Simulation summary

As measured, YS2 (phase not stated) has a density of 4.25 g/cm³. Calculations on YS2 (yttrium disulfide) in P42/mnm, tetragonal with DFT-r2SCAN yield a density of 3.085 g/cm³, a mean distance to the closest neighbouring atom of 2.693 Å, an a-axis lattice constant of 6.367 Å, a c of 4.064 Å and a mean S-site bond distance (CN = 3) of 2.711 Å.